AgGa3 (Pm-3m)
functional: r2SCAN
wavelength at the reflectance minimum: 630 nm
R at the reflectance dip: 81 %

Sc$_5$Ni$_2$Bi (#140)
functional: r2SCAN
plasma energy: 1.66 eV
r.m.s. Fermi speed: 1.58 ×10⁵ m/s
ρ$_0$ × λ: 31.5 ×10⁻¹⁶ Ω m²
minimum plasma frequency: 1.64 eV
maximum plasma frequency: 1.66 eV
ρλ along the most favorable axis: 29.8 ×10⁻¹⁶ Ω m²

TlK₂RbI₄ (P2/m, #10)
functional: r²SCAN shifted to the HSE06 gap + SOC
long-wavelength index of refraction: 1.88
ion-clamped dielectric constant: 3.53
n(589 nm): 1.95
long-wavelength birefringence: 0.011
birefringence at a wavelength of 589 nm: 0.014
ν$_d$: 16

Sc$_2$MgIr$_4$In (#123)
functional: r2SCAN
real part of the relative permittivity at 633 nm: -9.5
ε″(633 nm): 20

Ca$_2$Rh$_4$InSn$_3$ (#115)
functional: r2SCAN
unscreened free-electron (Drude) plasma energy: 3.89 eV
minimum principal-axis bare plasma energy ħω_p,min: 3.45 eV
ħω of the lowest plasmon: 12.26 eV
plasmonic figure of merit −ε′/ε″ at 633 nm: 0.56
α$_s$ (opaque sample): 37 %
visible transmittance T$_{vis}$ at a film thickness of 10 nm: 35 %

AgIn$_5$ (#65)
functional: r2SCAN
average volume of silver atoms by Bader partitioning: 22.4 Å^3
average volume of indium atoms by Bader partitioning: 24.6 Å^3

AgCu₄Dy (F4̄3m, #216)
functional: r2SCAN
bulk modulus B$_0$: 122 GPa

LaIr4In (F-43m)
functional: r2SCAN
real part of the relative permittivity at 633 nm: -8.8
ε″(633 nm): 42

Li$_2$CaThS$_4$ (#10)
functional: r²SCAN + SOC
hole-band spin splitting: 0.00 meV
α (VB spin splitting): 0.00 eV Å
SOC-induced conduction-band spin splitting: 0.00 meV
k-linear conduction-band spin-splitting coefficient: 0.00 eV Å

Tl$_4$Tb$_3$YS$_8$ (#166)
functional: r²SCAN+rVV10
conduction-band effective mass: 1.10 m_0

Ba$_3$PdGa$_3$ (#63)
functional: r2SCAN
product of resistivity and electron mean free path along the least favourable axis: 36.8 ×10⁻¹⁶ Ω m²

Fr2PdF4 (P4/mmm)
functional: HSE06
computed E$_g$^dir: 4.16 eV
computed electronic band gap E$_g$ with SOC included: 4.11 eV
computed minimum direct band gap with spin-orbit coupling: 4.11 eV